isolated system of one neutral platinum atom and one neutral gold atom, lowest electronic state found, spin-unrestricted / scalar-relativistic CCSD(T) (remark: unlike r2SCAN's) / net number of unpaired spins (1.3 Å apart): 3
p(2×2)-O/Ir(111) (0.25 ML, fcc hollow), F atom (bonded to Ir of the surface) of adsorbed atomic F, coverage 0.98 per nm² / PBEsol ΔSCF on r²SCAN+rVV10 geometries (remark: not checked against measurements) / core-level F 1s binding-energy shift (relative to F bonded to H in gaseous HF, after adding the adsorbate-free surface's work function): -6.54 eV
β-Si3N4, complex of a phosphorus-on-silicon substitution and an oxygen-on-nitrogen substitution, charge -1, spin 1/2, on the N site with 3 Si at a mean 1.73 Å, about C1 symmetry, nucleus: N with 3 Si at 1.72 to 1.74 Å, 3.03 Å from the atom with the most spin / DD-PBE0 on HSE06 geometries (remark: this charge is never the stable one) / isotropic ¹⁴N hyperfine coupling a: 4.74 MHz / axial ¹⁴N hyperfine coupling b (A∥ = a + 2b): 1.78 MHz / quadrupole coupling eQVzz/h of ¹⁴N: -2.46 MHz / net spin on the atom (in its Voronoi cell): 0.043 electrons
clean TiN(100) with adsorbed SF4, coverage 0.86 per nm², reacted: split into SF (on Ti) and 3 × F (on Ti), 3 S-F bonds opened / rev-vdW-DF2 / shortest bond from adsorbate F to surface Ti: 1.80 Å
gaseous InMe2(AsH3)⁺, singlet, cation of: (arsine)dimethylindium / ωB97X-D3(BJ) / In-C distance (center to ligand): 2.097 Å / In-As distance: 2.798 Å / As-In-C angle: 101 degrees / C-In-C angle: 158 degrees
electron-impact dissociative attachment of MoCl4Br gas forming MoCl3Br and Cl⁻ / B2GP-PLYP-D3(BJ)//ωB97X-D3(BJ) (remark: not checked against measurements) / thermochemical threshold energy at 0 K: -1.47 eV
gaseous Mo(NtBu)F, name: (tert-butylimido)fluoromolybdenum / ωB97M-V without VV10//ωB97X-D3(BJ) / dipole moment: 2.85 D
InGaZnO4 with an amorphous structure, In atom (bonded to 5 O; 2.22 Å from the defect) at an O vacancy (charge +2; the missing O was bonded to 3 In; nearest metals In at 2.1 Å, In at 2.2 Å, In at 2.2 Å, Zn at 3.0 Å and In at 3.2 Å) / HSE06 on r²SCAN geometries (remark: such values missed their lab check, which had only other elements; a learned potential made the glass; the sign means little, as η is near 1) / quadrupole coupling C_Q of ¹¹⁵In: 244 MHz
F on O's site in amorphous In-Zn oxide (In:Zn = 1:5), at an O site originally bonded to Zn at 1.96 Å, Zn at 1.98 Å, Zn at 2.00 Å, In at 2.23 Å / HSE06 (remark: a learned potential made the glass; not checked against measurements; one site in one model) / reaction energy of filling the O vacancy (negative if favourable) (from ½F2, charge 0 when empty and +1 when filled, Fermi level at the conduction band minimum): -4.51 eV / reaction energy of filling the O vacancy (negative if favourable) (from ½F2, charge +2 when empty and +1 when filled, Fermi level at the conduction band minimum): -4.71 eV
zinc-blende GaAs [F-43m], Pt on Ga's site, with the pure elements as reservoirs / r²SCAN with HSE06 band edges (remark: not checked against measurements) / formation energy with Fermi level in mid gap: 1.90 eV / most stable charge with Fermi level in mid gap: 0.00 e
gas-phase negative ion formation via e⁻ + InCl2(NiPr2) → InCl(NiPr2)⁻ + Cl / B2GP-PLYP-D3(BJ)//ωB97X-D3(BJ) (remark: not checked against measurements) / thermochemical threshold energy at 0 K: 1.22 eV
amorphous In-Ga-Zn-O (In:Ga:Zn = 4:2:3), O atom (bonded to 1 In and 3 Zn; 2.67 Å from the defect) at an O vacancy holding one H (charge -1; as H on metal; the missing O was bonded to 3 In; nearest metals In at 1.4 Å, In at 2.1 Å, In at 2.3 Å, Zn at 2.9 Å and Zn at 3.3 Å) / r²SCAN (remark: not checked against measurements; a learned potential made the glass; it may ionize in a larger cell; metals trap two of the electrons, and in HSE06 such forms are almost never as stable as charge +1; without the cell's charged background, about 0.2 eV higher per unit of positive charge; with the core hole its sign may differ) / initial-state O 1s binding-energy shift (relative to its element's mean in the defect-free film): 0.35 eV / initial-state O 1s binding-energy shift (relative to the same atom without the defect): -0.18 eV
stack of α-In2Se3 (fourfold side down), α-In2Se3 (fourfold side up) and α-In2Se3 (fourfold side down) (bottom to top) in AbBcA CbAaC BcCaB stacking, sites lettered from the bottom, anions in capitals / optB86b-vdW (remark: not checked against measurements) / valence band maximum relative to the vacuum above: -6.392 eV / conduction band minimum relative to the vacuum above: -6.007 eV
cubic NiAl [Pm-3m, no. 221], vacancy-mediated migration of tungsten, on Ni's site, paired with a vacancy of Ni, rich limits set by the pure elements or spontaneous vacancies, ignoring other compounds / RPBE on r²SCAN geometries (remark: the same calculation in r2SCAN missed its lab check; an upper bound; diffusion in real samples may be far faster) / activation energy of diffusion with equilibrium vacancies (Ni-rich): 3.48 eV / activation energy of diffusion with equilibrium vacancies (Al-rich): 2.43 eV
interstitial H near the interface of Al2O3 on GaN(0001), 3.7 Å into the amorphous Al2O3 from interface 1, the Ga face, (0001), of GaN against Al2O3, bonded to 1 O at charge +1, bonded to 1 Al at charge -1 / r²SCAN (remark: one site in one model; one charge is only metastable; its depth differs with its charge; the same calculation in HSE06 missed its lab check) / transition level above valence band of GaN (+1/0): 3.85 eV
free-standing (001) slab of monoclinic (P21/c) HfO2 with 6 cation layers, with 1 HCl taken up on each face per 26 Å² cell / r²SCAN+rVV10 (remark: not checked against measurements) / mean bond length of Cl bound to 1 cation (at the surface): 2.44 Å / mean Bader charge of Cl bound to 1 cation (at the surface): -0.68 e / mean bond length of O bound to 2 cations (at the surface): 1.97 Å / mean Bader charge of O bound to 2 cations (at the surface): -1.25 e / mean bond length of O bound to 3 cations (at the surface): 2.05 Å / mean Bader charge of O bound to 3 cations (at the surface): -1.28 e